First-principles data

Crystal & Space group & Case & Method & Remark & Result \\
\hline
lone chromium adatom on monolayer MoSe$_2$ & - & - & r2SCAN+rVV10 & this method missed its lab check on barriers & hopping barrier along the easiest diffusion direction 0.222 eV \\
SiO$_2$ (amorphous, surface OH: 4.1 nm⁻²) & - & band of the bend of OH bonded to Si (mixed with the motion of the slab's own bonds; the 3rd highest in wavenumber of 3 such; one mode per cell) at the reacting site before the step O-H* + Hf(NEtMe)4 → O-Hf(NEtMe)3* + HNEtMe, 1.5 nm² cell & rev-vdW-DF2 & not checked against measurements; one small patch, and a learned potential made the glass; less sure, as it couples to atoms that were held & infrared band strength per cell for out-of-plane polarisation 15 km/mol \\
amorphous mixed oxide of indium, gallium and zinc in the atomic proportions 2:1:2 & - & Zn atom (bonded to 4 O; 3.04 Å from the defect) at an O vacancy holding one H (charge -1; as H on metal; the missing O was bonded to 1 In, 1 Ga and 1 Zn; nearest metals Ga at 1.5 Å, Zn at 1.9 Å, In at 2.0 Å, Zn at 3.4 Å and Zn at 3.7 Å) & r²SCAN & such values missed their lab check; a learned potential made the glass; it may ionize in a larger cell; metals trap two of the electrons, and in HSE06 such forms are almost never as stable as charge +1 & zinc-67 quadrupolar coupling C_Q 15.1 MHz; electric field gradient asymmetry parameter 0.43 \\
monoclinic Ga$_2$O$_3$ & - & Cd$_{\mathrm{Ga}}$, in its lowest form at each charge & r²SCAN & not checked against measurements & V$_{rel}$ (q = 0) 9.8 Å3 \\
surface reaction HCHO(ads) → CH$_2$(ads) + O(ads) on Ir(111) precovered with 1.9 ethylcyclopentadienyl groups per nm² & - & 1.61 nm² cell & RPBE//rev-vdW-DF2 & not checked against measurements; an adsorbed state may be short-lived & reaction energy E$_{rxn}$, non-interacting separate adsorbates -0.23 eV \\
CH$_2$C adsorbed on the mixed aluminum/rhodium-terminated (110) face of RhAl already carrying 15.8 aluminum adatoms per square nanometer & - & 1.01 nm² cell & RPBE//rev-vdW-DF2 & the same calculation in rev-vdW-DF2 missed its lab check on clean surfaces; the surface itself rearranges & formation energy w.r.t. CH$_4$(g) + H$_2$(g) 2.89 eV; adsorption energy relative to that on the clean surface (positive = destabilized) -0.47 eV \\
Al$_2$O$_3$/GaN(0001) & - & N vacancy with added 2 F (charge +1; 1.1 Å into the GaN from the interface at the Ga face (0001) of GaN; nearest its centre are F at 0.9 Å, F at 1.4 Å and Ga at 1.9 Å) in a stack & PBEsol on HSE06 geometries & atoms' shifts narrowly missed their lab check; one small model of the interface; the glass has partly ordered; includes a wider rearrangement of the stack & defect-induced initial-state Ga 2p core-level shift for one atom 1.9 Å from the defect center 0.76 eV; defect-induced initial-state Ga 2p core-level shift for one atom 2.2 Å from the defect center 0.68 eV; defect-induced initial-state Ga 2p core-level shift for one atom 2.6 Å from the defect center 0.56 eV; defect-induced initial-state Ga 2p core-level shift for one atom 2.7 Å from the defect center 0.56 eV; defect-induced O 1s BE shift without final-state effects (one atom 2.9 Å from the defect center, lower signed value of the 2 site types there) -0.05 eV; defect-induced initial-state O 1s binding-energy shift for one atom 2.9 Å from the defect center (higher-valued of 2 site types at that distance) 0.26 eV \\
[Ce(C$_4$H$_2$O$_4$)(H$_2$O)$_8$]⁺ dissolved in water & - & capped square antiprismatic, doublet, ligand bound by 1 carboxyl O; ligand, in any protonation state: maleate & ωB97M-V/SMD//B3LYP-D4 with 12 explicit outer waters & - & net intrinsic atomic orbital charge of the outer-sphere water molecules 0.20 e \\
an As vacancy with added H near the interface of Al2O3 on As-terminated GaAs(001) & - & 0.7 Å into the GaAs from interface 1, the upper As-terminated (001) face of GaAs against Al2O3 & HISS & one site in one model; shallow levels aren't counted; a stable charge may be missing; its depth differs with its charge & stable defect charge at E$_F$ − E$_V$ = 0, with E$_V$ that of GaAs 0.00 e; stable defect charge state at E$_F$ = E$_C$ of GaAs -1 e \\
C at an interstitial site near the interface between (1$\bar{1}$00)-oriented 4H-SiC and its SiO$_2$ overlayer & - & 5.1 Å into the amorphous SiO2 from interface 2, bonded to 1 O + 1 Si at charge +2, bonded to 1 O + 2 Si at charge -2 & TASK & one site in one model; a metastable level in HSE06; includes a wider rearrangement of the stack; the defect moves or rebonds away from this site; not converged with the cell's size; the same calculation in HSE06 missed its lab check & (+2/+1) charge transition level above the VBM of 4H-SiC 1.12 eV \\
ordered In$_{0.75}$Al$_{0.25}$As & P$\bar{4}$3m & Au$_{\mathrm{Al}}$, an ordered alloy & HSE06 & - & Au–As nearest-neighbour bond length for charge +1 2.48 Å; off-center displacement of Au (charge state +1) 0.18 Å; Au–As nearest-neighbour bond length for charge 0 2.51 Å; off-center displacement of Au (charge state 0) 0.06 Å \\
fluorinated monoclinic HfO$_2$ ($\bar{1}$11) with 18.3 fluorine atoms per square nanometre, after 4.6 replacements per square nanometre of an O atom by 2 fluorine atoms & - & one impact of a neutral 50 eV Ar atom, incident along the normal, aimed at a point 0.1 Å from the highest Hf atom, on a line that passes 1.35 Å from F 1.2 Å above the top and 1.67 Å from F 1.0 Å above the top, slab at 0 K & RPBE on r2SCAN geometries & not checked against measurements; a longer run might end differently; one trajectory, not a mean & ΔE from the pre-impact slab and free projectile to the relaxed slab and everything that left it, at rest 4.31 eV \\
wurtzite AlN & - & Li$_{\mathrm{Al}}$–Mg$_{\mathrm{Al}}$ pair, charge 0, spin 3/2, about Cs symmetry, nucleus: Li with 4 N at 1.97 to 2.12 Å, part of the defect, 1.97 Å from the atom with the most spin & r2SCAN on HSE06 geometries & - & a$_{iso}$(⁷Li) -4.27 MHz; anisotropic ⁷Li hyperfine constant b (A∥ = a + 2b) -1.34 MHz; ⁷Li quadrupole coupling constant (QCC) 0.15 MHz; atomic spin population (Voronoi partitioning) 0.102 electrons \\
β-Si3N4(0001) with 6.0 NH2 and 6.0 NH per nm² & - & band of the free N-H stretch of hydrogen-bonded NH2 bonded to Si (one mode per cell) at the reacting site before the step N-HfCl(NH2)2* + NH3 → N-Hf(NH2)3* + HCl (earlier: HfCl4 binds at N-H and loses Cl as HCl, then NH3 replaces the grafted group's Cl with NH2, releasing HCl (twice)), 1.5 nm² cell & rev-vdW-DF2 & - & average interatomic distance in the bonds that stretch 1.022 Å \\
Ca$_5$Zr$_4$O$_{13}$ (Ruddlesden-Popper) & - & stress-free, space group Cmc21, the ideal Ruddlesden-Popper cell's axes a ≤ b, single domain at 0 K and fixed strain & r2SCAN+rVV10 with PBEsol's Born charges and ε∞ & not checked against measurements & dielectric constant along c between fields of ±1 MV/cm 27.7; field-induced polarization at 1 MV/cm along the c axis 2.37 μC/cm2; energy-storage density W at E = 1 MV/cm (E ∥ c) 1.18 J/cm³ \\
trigonal Te & - & P$_{\mathrm{i}}$ & HSE06 & an unsure finite-size correction; a lower state may be missing; a charge may not be stable; unreliable, as a larger cell changes the relaxation energy greatly; this method missed its lab check on levels & Franck–Condon shift for hole capture at charge 0 0.33 eV; avg. phonon energy (h⁺ capture at q = 0) 8 meV \\
hydroxylated anatase TiO$_2$(001) surface (4.7 terminal OH/nm²) & - & reacted SiH2I2 (split into H2ISi (on O) and I (on Ti)), coverage 0.78 per nm² & r2SCAN on r2SCAN+rVV10 geometries & the real surface's full reconstruction is left out; other products may be lower & vacuum level (VL) shift due to the adsorbate, referenced to the adsorbate-free surface 0.01 eV \\
wurtzite GaN & P6$_3$mc & Ge$_{\mathrm{Ga}}$–Mn$_{\mathrm{Ga}}$ pair, charge +1, spin 2, about C1 symmetry, nucleus: Ge with 4 N at 1.85 to 1.89 Å, part of the defect, 3.24 Å from the atom with the most spin & DD-PBE0 on HSE06 geometries & the isotropic part lacks core polarization & isotropic ⁷³Ge hyperfine constant -2.02 MHz; anisotropic ⁷³Ge hyperfine coupling constant b (A∥ = a + 2b) -0.11 MHz \\
interstitial N$_2$ molecule in a-InGaZnO of composition In:Ga:Zn = 2:2:1 & - & mean over sites beside voids & r2SCAN + transition-state theory & a learned potential made the glass; not checked against measurements; a lower hop is often missed; one hop doesn't show how mobile it is & log10 of the per-second rate of N$_2$ relocation over the lowest barrier, 0 charge state, 100 °C -3.7; log10 of the per-second rate of N$_2$ relocation over the lowest barrier, 0 charge state, 250 °C 0.9; log10 of the per-second rate of N$_2$ relocation over the lowest barrier, 0 charge state, 400 °C 3.5 \\
ordered Hf$_{0.5}$Zr$_{0.5}$O$_2$ & Pc & F$_{\mathrm{O}}$–Y$_{\mathrm{Zr}}$ pair, polar orthorhombic phase, Hf and Zr in alternate (001) planes, charge +1, spin 1/2, on the O site with 1 Hf and 2 Zr at a mean 2.11 Å, about C1 symmetry, nucleus: Y with 1 F at 2.20 Å and 6 O at 2.20 to 2.37 Å, part of the defect, 2.37 Å from the atom with the most spin & HSE06 & a lower, rearranged state exists; the isotropic part lacks core polarization & smallest-magnitude principal value of the ⁸⁹Y hyperfine tensor 0.54 MHz; ⁸⁹Y principal hyperfine coupling constant (intermediate in magnitude) 2.12 MHz; ⁸⁹Y principal hyperfine coupling constant (largest in magnitude) 2.23 MHz \\
reaction of the F⁻ anion with In(OH)F(H$_2$O)–NHIn(OH)$_2$(H$_2$O) (model compound for InN) that cleaves the In–N linkage in water & - & 3 further explicit waters, etchant at 1 mol/L, a path on which the metal first binds the new group & ωB97M-V/SMD//B3LYP-D4 & this method missed its lab check; the metal has fewer neighbors than in many solids, so may react far more easily than its film; the metal may hold too few waters; ωB97M-V's barriers on metals are below measured ones; forms with a further bridge, which can be much lower, were left out & gas-phase electronic energy term in the Gibbs free energy barrier ΔG‡ at 25 °C 22.6 kJ/mol; zero-point component ΔE$_{ZPE}$ of the Gibbs activation energy at 25 °C 0.7 kJ/mol; entropy term (-TΔS) of the free energy barrier at 25 °C 1.0 kJ/mol \\
TiSi & Pnma & Pt$_{\mathrm{i}}$ migration, axes b < c < a & PBEsol on r2SCAN geometries & not checked against measurements & E$_m$ along [010] 1.79 eV; migration barrier in all three dimensions 1.95 eV; solution energy at the highest saddle point, relative to bulk Pt 4.71 eV; E$_{int}$ − E$_{min}$, with E$_{int}$ for the true interstitial and E$_{min}$ for the lowest-energy form, on a host site 0.09 eV; migration barrier for purely interstitial diffusion, without occupying a host lattice site 1.70 eV \\
V_S near the interface of amorphous HfO$_2$ deposited on monolayer WS$_2$ & - & 1.5 Å into the monolayer WS2 from interface 2, total charge +1, reaction: H in the S vacancy → the vacancy + H on a nearby anion & HISS + transition-state theory with a kT/h prefactor & one path at one site in one model; the products have a lower arrangement; not checked against measurements & log10 of the reverse-reaction rate per second with zero-point vibrational energy correction, 125 °C -20.9; log10 of the reverse-reaction rate per second with zero-point vibrational energy correction, 400 °C -6.9 \\
titanium diffusion in bulk face-centered cubic aluminum & - & - & r²SCAN & this method missed its lab check & relative energy of substitutional Ti, referenced to the most stable Ti state there 0.00 eV; energy difference between the substitutional Ti–vacancy pair on Al sites and the most stable state of Ti there 0.64 eV \\